Simulation summary

Ir1 Nb1 Si1 [Pnma, orthorhombic]
functional: PBE
crystal density: 11.55 g/cm^3
energy above the lowest-energy combination of other phases: -193 meV atom⁻¹
atomization energy per atom: 7.16 eV atom⁻¹
DOS at the Fermi level: 0.23 per eV per atom

F6 Ga1 Li1 Sn1 [Pc, monoclinic]
functional: PBEsol
crystal density: 4.21 g/cm^3

Na2 O6 Ta1 W1 [I4/mmm, tetragonal]
functional: r2SCAN
crystal density: 7.04 g/cm^3
energy above the lowest-energy combination of other phases: 27 meV atom⁻¹
atomization energy per atom: 6.08 eV atom⁻¹
DOS at the Fermi level: 0.16 per eV per atom

Al2 Ca1 Si2 [P-3m1, trigonal]
functional: PBE
crystal density: 2.35 g/cm^3
energy above the lowest-energy combination of other phases: -68 meV atom⁻¹
atomization energy per atom: 3.88 eV atom⁻¹
DOS at the Fermi level: 0.14 per eV per atom

Ca1 Li2 O7 Ta2 [I4/mmm, tetragonal]
functional: r2SCAN
crystal density: 6.27 g/cm^3
energy above the lowest-energy combination of other phases: 31 meV atom⁻¹
atomization energy per atom: 6.44 eV atom⁻¹

Ni3 O6 Sr1 [C2/m, monoclinic]
functional: r2SCAN+U
crystal density: 4.90 g/cm^3
energy above the lowest-energy combination of other phases: 20 meV atom⁻¹

Mn1 O2 Zn1 [P41212, tetragonal]
functional: r2SCAN+U
crystal density: 4.82 g/cm^3
energy above the lowest-energy combination of other phases: 41 meV atom⁻¹

Mg2FeTaO6 [R3]
functional: r2SCAN+U
crystal density: 5.98 g/cm^3

Ge1 O6 Si2 [I-42m, tetragonal]
functional: r2SCAN
crystal density: 2.18 g/cm^3
energy above the lowest-energy combination of other phases: 53 meV atom⁻¹
atomization energy per atom: 5.93 eV atom⁻¹

Cs2 Li1 Mn1 O4 [Cmc21, orthorhombic]
functional: r2SCAN+U
crystal density: 4.39 g/cm^3
energy above the lowest-energy combination of other phases: -6 meV atom⁻¹

Ca1 H1 Mg1 P1 [P4/nmm, tetragonal]
functional: PBE
crystal density: 2.28 g/cm^3
energy above the lowest-energy combination of other phases: 63 meV atom⁻¹
atomization energy per atom: 3.05 eV atom⁻¹

Cd1 F4 Tl2 [P-3m1, trigonal]
functional: r2SCAN+rVV10
crystal density: 7.70 g/cm^3
energy above the lowest-energy combination of other phases: 52 meV atom⁻¹
atomization energy per atom: 3.48 eV atom⁻¹

CsCrCl3 [Pm-3m]
functional: r2SCAN
crystal density: 3.77 g/cm^3
energy above the lowest-energy combination of other phases: 13 meV atom⁻¹
atomization energy per atom: 3.42 eV atom⁻¹
DOS at the Fermi level: 0.18 per eV per atom

BaNiS2 [P4/nmm]
functional: r2SCAN
crystal density: 4.82 g/cm^3
atomization energy per atom: 4.58 eV atom⁻¹
DOS at the Fermi level: 0.30 per eV per atom
experimental value: density 4.93 g/cm³ (tetragonal, single crystal, from cell volume, X-ray)

pyrite-type MnSe2
functional: r2SCAN
crystal density: 5.38 g/cm^3
energy above the lowest-energy combination of other phases: 46 meV atom⁻¹
atomization energy per atom: 3.39 eV atom⁻¹

Ca2 Cl3 Cu1 K1 O2 [P4/nmm, tetragonal]
functional: r2SCAN
crystal density: 2.94 g/cm^3
energy above the lowest-energy combination of other phases: 52 meV atom⁻¹
atomization energy per atom: 4.33 eV atom⁻¹

Er3O4Br [Cmcm]
functional: PBE
crystal density: 7.88 g/cm^3
energy above the lowest-energy combination of other phases: 0 meV atom⁻¹

Al4 Ce3 Si6 [P-3m1, trigonal]
functional: r2SCAN
crystal density: 4.24 g/cm^3
energy above the lowest-energy combination of other phases: -2 meV atom⁻¹
atomization energy per atom: 4.67 eV atom⁻¹
DOS at the Fermi level: 0.43 per eV per atom

Ba1 La1 Rh4 Si4 [Cmmm, orthorhombic]
functional: r2SCAN
crystal density: 7.03 g/cm^3
energy above the lowest-energy combination of other phases: 64 meV atom⁻¹
atomization energy per atom: 5.62 eV atom⁻¹
DOS at the Fermi level: 0.51 per eV per atom

Cs1 Cu1 O2 [Cmcm, orthorhombic]
functional: r2SCAN
crystal density: 4.33 g/cm^3
energy above the lowest-energy combination of other phases: -78 meV atom⁻¹
atomization energy per atom: 3.71 eV atom⁻¹

Li2AgCuF6 [R-3]
functional: r2SCAN
crystal density: 4.15 g/cm^3
energy above the lowest-energy combination of other phases: 12 meV atom⁻¹
atomization energy per atom: 3.73 eV atom⁻¹

Zn1 Zr1 [R-3m, rhombohedral]
functional: r2SCAN
crystal density: 7.16 g/cm^3
energy above the lowest-energy combination of other phases: 24 meV atom⁻¹
atomization energy per atom: 3.88 eV atom⁻¹
DOS at the Fermi level: 0.62 per eV per atom

TiMn2Fe4Ga6 [Immm]
functional: r2SCAN
crystal density: 7.40 g/cm^3
atomization energy per atom: 3.82 eV atom⁻¹
DOS at the Fermi level: 0.379 per eV per atom

B1 Br1 Eu2 S3 [Cc, monoclinic]
functional: r2SCAN+rVV10
crystal density: 4.86 g/cm^3
energy above the lowest-energy combination of other phases: 98 meV atom⁻¹
atomization energy per atom: 4.78 eV atom⁻¹

I2 O5 [P-1, triclinic]
functional: r2SCAN+D3
crystal density: 4.94 g/cm^3
experimental value: I2 O5 (P21/c): density 4.98 g/cm³ (298 K)

C1 Cl1 Y1 [P21/c, monoclinic]
functional: r2SCAN+rVV10
crystal density: 3.78 g/cm^3
energy above the lowest-energy combination of other phases: 55 meV atom⁻¹
atomization energy per atom: 5.96 eV atom⁻¹
DOS at the Fermi level: 0.23 per eV per atom

Cs1 Ge1 S4 Y1 [P212121, orthorhombic]
functional: r2SCAN+rVV10
crystal density: 3.69 g/cm^3
energy above the lowest-energy combination of other phases: -30 meV atom⁻¹
atomization energy per atom: 4.58 eV atom⁻¹

CoMn2O5(OH) [Pmn21]
functional: r2SCAN+rVV10
crystal density: 5.41 g/cm^3
energy above the lowest-energy combination of other phases: 36 meV atom⁻¹
atomization energy per atom: 4.86 eV atom⁻¹

Al1 Li3 [Cmcm, orthorhombic], spin-paired calculation
functional: PBE
crystal density: 1.18 g/cm^3
atomization energy per atom: 2.19 eV atom⁻¹
DOS at the Fermi level: 0.26 per eV per atom

Ba1 F2 [P4/nmm, tetragonal]
functional: r2SCAN
crystal density: 5.36 g/cm^3
energy above the lowest-energy combination of other phases: 57 meV atom⁻¹
atomization energy per atom: 5.37 eV atom⁻¹
experimental value: Ba1 F2 (Fm-3m): density 4.89 g/cm³ (undoped), cohesive energy 366.7 kcal/mol

Cl3 Gd2 O3 Y1 [Pmmn, orthorhombic]
functional: PBE
crystal density: 5.84 g/cm^3
energy above the lowest-energy combination of other phases: 27 meV atom⁻¹
atomization energy per atom: 5.87 eV atom⁻¹

Cu1 Fe2 Li1 Se2 Te2 [P2221, orthorhombic]
functional: PBEsol
crystal density: 5.34 g/cm^3
DOS at the Fermi level: 0.24 per eV per atom